Formula & Symmetry & Case & Theory & Remark & Surface energy γ [J m⁻²] \\
\hline
F6SrZn2 & C2/m & (010) surface, d_slab = 4.0 Å & LDA & - & 0.65 \\
Al7Co2Fe2 & C2/m & (010) surface, d_slab = 3.7 Å & MS1 & doubtful: it includes the strain energy of another functional's geometry & 2.16 \\